Simulation summary

compound  system  functional  remark  result
CH3CH(CH3)OH adsorbed on Rh(111) precovered with 1.9 acac per nm²  1.57 nm² cell, acac: acetylacetonate  rev-vdW-DF2  this method missed its lab check on clean surfaces; the clean surface's cell may differ in width  change in adsorption energy relative to the clean surface (positive = weaker binding) -0.28 eV
AlH₃(N(CH₃)₃) adsorbed at the Al/Ru-terminated (110) face of RuAl  -  RPBE//rev-vdW-DF2  the same calculation in rev-vdW-DF2 missed its lab check  binding energy to the surface (negative if bound) -2.74 eV; formation energy (reference phases: Al(s), CH₄(g), NH₃(g), H₂(g)) 0.64 eV
the aqueous cleavage of the Ti-O bond of Ti(OH)3-OTi(OH)3 (a cluster model of TiO2) by F⁻  6 further explicit waters, etchant at 1 mol/L, a path on which the metal first binds the new group  B3LYP-D4/C-PCM  this method missed its lab check; the metal has fewer neighbors than in many solids, so may react far more easily than its film; the metal may hold too few waters; ωB97M-V's barriers on metals are below measured ones; forms with a further bridge, which can be much lower, were left out  Gibbs energy change at 25 °C on going from the structure at the foot of the ωB97M-V barrier to the one at its top 51.5 kJ mol⁻¹
non-crystalline In-Ga oxide of metal composition In:Ga = 1:1  O atom (bonded to 3 In at 2.02 to 2.09 Å), pristine, quenched model 6  r2SCAN with semicore states  such values missed their lab check; a learned potential made the glass  ¹⁷O quadrupolar coupling constant C_Q 4.46 MHz
non-crystalline Ga-Zn oxide of metal composition Ga:Zn = 2:1  Zn atom (with a share of the trapped electrons; neighbours O at 1.92 and 2.06 Å; nearest metal Zn at 2.42 Å; 1.62 Å from the defect) at an O vacancy (charge 0; the missing O was bonded to 2 Ga and 2 Zn; nearest metals Zn at 1.6 Å, Zn at 1.6 Å, Ga at 1.9 Å, Ga at 2.5 Å and Ga at 3.5 Å)  HSE06 ΔSCF on r2SCAN geometries  not checked against measurements; a learned potential made the glass  Zn 2p binding energy relative to the average for zinc in the defect-free film 0.74 eV
α-cristobalite SiO2(101) with 4.9 single silanols per nm²  C atom (in a molecule with no bond to the surface; bonded to H and 2 C; one of 2 alike) of intact adsorbed Ni(acac)2, coverage 0.61 per nm²  r2SCAN on r2SCAN+rVV10 geometries  -  C Bader charge (ground state) 0.13 e; Bader charge on core-ionised C, counting the hole's positive charge -1.26 e; screening electrons gained by the adsorbate with the core hole (Bader count, which overstates charge transfer) 0.08; range (max − min) of C 1s shifts over like atoms in the initial-state approximation 0.27 eV
gaseous ZrEt  name: ethylzirconium  binary-encounter-Bethe (BEB) theory on G0W0 levels//ωB97X-D3(BJ)  not checked against measurements; a ground state's spin is unsure  peak value of the total electron ionisation cross-section Q_ion 13.9 Å²; energy of the electron-impact ionisation cross-section maximum 56 eV
AlSb (F-43m) with Be on 6.25% of the Al sites (1.1×10²¹ cm⁻³)  periodic array of neutral dopants, at the undoped r2SCAN+rVV10 lattice, no spin-orbit coupling  LAK on r2SCAN geometries  not checked against measurements  doped-to-undoped band velocity ratio at the Fermi surface, corrected for supercell band folding 1.01; unfolded spectral weight at the Fermi wave vector k_F 96 %; contribution of beryllium orbitals to the band on the Fermi surface (FS) 1.9 %; replaced-atom character of the undoped band at the Fermi surface 1.0 %